Calculations on RbTlTe (space group Pnma, no. 62) with r2SCAN+rVV10 yield a mean atomic volume of 39.1 A^3/atom.

Calculations on RbAg₂BiBr₆ (space group R3, no. 146) with r2SCAN+rVV10 yield a mean Bader charge on rubidium atoms of 0.86 e, a mean Bader charge on silver atoms of 0.53 e, a mean Bader charge on bismuth atoms of 1.52 e and a mean Bader charge on bromine atoms of -0.57 e.

With r2SCAN meta-GGA, we obtain for Sr₂Ir₂ZnGa (space group Ibam, no. 72) a reflectivity (450 nm) of 59 %, a reflectivity (550 nm) of 57 %, a reflectivity (633 nm) of 56 % and a reflectivity (650 nm) of 57 %.

With HSE06 hybrid DFT, we obtain for GaTi₅S₈ (space group C2/m, no. 12) a maximum absolute local magnetic moment on Ti (atomic-sphere integration) of 0.67 Bohr magnetons.

Calculations on LaAuSbS (space group R3̄m, no. 166) with r2SCAN+rVV10 yield a ΔH_f of -1.25 eV/atom.

Calculations on Er₃SiO₄(SeO₃)₂F (space group Pnna, no. 52) with r2SCAN meta-GGA yield a mean Bader charge on erbium atoms of 2.29 e, a mean Bader charge on silicon atoms of 3.31 e, a mean Bader charge on selenium atoms of 2.11 e, a mean Bader charge on oxygen atoms of -1.36 e and a mean Bader charge on fluorine atoms of -0.82 e.

Calculations on ThIr (space group Cmcm, no. 63) with r2SCAN meta-GGA yield a worst-axis ρ_0λ of 14.3 ×10⁻¹⁶ Ω m².

Calculations on Mn₂Pd₈Al (space group C2/m, no. 12) with r2SCAN meta-GGA yield an elastic stiffness constant C11 of 254 GPa, an elastic stiffness constant C12 of 139 GPa, an elastic stiffness constant C13 of 103 GPa, an elastic stiffness constant C22 of 202 GPa, an elastic stiffness constant C23 of 144 GPa and an elastic stiffness constant C33 of 252 GPa.